Task: estimate the r2SCAN result for monoclinic Pt6Sr2GeSi in C2/m.
Answer: heat of formation -0.82 eV/atom

Q: What does r2SCAN give for orthorhombic GaPdHf2 in Amm2?
A: The heat of formation is -0.59 eV/atom.

Q: What does r2SCAN give for tetragonal CdCuLa2As2O2 in P-4m2?
A: The heat of formation is -1.94 eV/atom.

Q: What does r2SCAN give for tetragonal ZrSb4O12 in I4/mmm?
A: The heat of formation is -1.75 eV/atom.

Q: What does r2SCAN give for trigonal OsRhSrO6 in P312?
A: The heat of formation is -1.58 eV/atom.

Q: What does r2SCAN give for monoclinic PrLaK2O4 in P2/m?
A: The heat of formation is -2.83 eV/atom.

Q: What does r²SCAN+U give for triclinic V2HfMgO6 in P1?
A: The heat of formation is -2.99 eV/atom.

Q: What does r2SCAN give for orthorhombic AgSc2Y in Immm?
A: The heat of formation is -0.10 eV/atom.

Task: estimate the r²SCAN+rVV10 result for rhombohedral HgAg2Cs2Cl6 in R-3m.
Answer: heat of formation -1.29 eV/atom

Task: estimate the r²SCAN+U result for cubic VNb3Ra4O12 in Im-3m.
Answer: heat of formation -3.09 eV/atom

Task: estimate the r2SCAN result for orthorhombic NbTa2O7F in Cmmm.
Answer: heat of formation -3.09 eV/atom

Q: What does r2SCAN give for orthorhombic AgLa2C in Cmcm?
A: The heat of formation is -0.23 eV/atom.